First-principles data

Formula  Space group  Method  Result
Ca4PtIn  C2/c  r2SCAN meta-GGA  n(Pt 5d) per atom summed over filled states 9.4; occupied Pt 5d band center relative to the Fermi level -3.38 eV; n(In 5s) per atom summed over filled states 1.7; occupied In 5s band center relative to the Fermi level -5.30 eV; n(In 5p) per atom summed over filled states 3.7; occupied In 5p band center relative to the Fermi level -1.23 eV
Sr₂FeNbO₆  P4/mmm  r²SCAN+U  largest on-site spin moment (sphere-integrated) 3.97 μB